Calculated properties

wurtzite ZnO, complex of an Ag atom occupying a Zn lattice site and a Li atom occupying a Zn lattice site, charge 0, spin 1, about Cs symmetry, nucleus: Li with 4 O at 1.94 to 2.05 Å, part of the defect, 3.36 Å from the atom with the most spin / HSE / isotropic ⁷Li hyperfine coupling a: -0.65 MHz / axial ⁷Li hyperfine coupling b (A∥ = a + 2b): 0.93 MHz / quadrupole coupling eQVzz/h of ⁷Li: -0.11 MHz / net spin on the atom (in its Voronoi cell): -0.001 electrons
beta-Ga₂O₃, complex of a Zn atom occupying a Ga lattice site and a Li interstitial, charge +2, spin 1, on the Ga site with 4 O at a mean 1.84 Å, about Cs symmetry, nucleus: Li with 4 O at 1.87 to 1.97 Å, 1 Zn at 2.50 Å and 1 Ga at 2.51 Å, part of the defect, 1.89 Å from the atom with the most spin / PBEsol on HSE06 geometries / isotropic ⁷Li hyperfine coupling a: -1.27 MHz / axial ⁷Li hyperfine coupling b (A∥ = a + 2b): 1.68 MHz / quadrupole coupling eQVzz/h of ⁷Li: 0.14 MHz / net spin on the atom (in its Voronoi cell): 0.004 electrons
wurtzite AlN (P63mc), Li on Al's site next to Mg on Al's site, charge 0, spin 3/2, about Cs symmetry, nucleus: Li with 4 N at 1.97 to 2.12 Å, part of the defect, 1.97 Å from the atom with the most spin / HSE / isotropic ⁷Li hyperfine coupling a: 1.21 MHz / axial ⁷Li hyperfine coupling b (A∥ = a + 2b): -1.51 MHz / quadrupole coupling eQVzz/h of ⁷Li: 0.17 MHz / net spin on the atom (in its Voronoi cell): 0.113 electrons / net p spin on the atom (in its PAW sphere): 0.016 electrons